Crystal	Functional	Mo-N bond length in the transition state (breaking bond) [Å]	Modulus of the imaginary harmonic frequency of the transition structure on a rigid slab [cm⁻¹]	q_ads(TS), net Bader charge [e]	Zero-point energy correction to the forward activation energy [eV]
dissociation of Mo(HN(CH3)2)(NH)* into Mo(NH)* and HN(CH3)2* on Mo/N-terminated β-Mo2N(001)	rev-vdW-DF2	2.69	134	-0.22	-0.06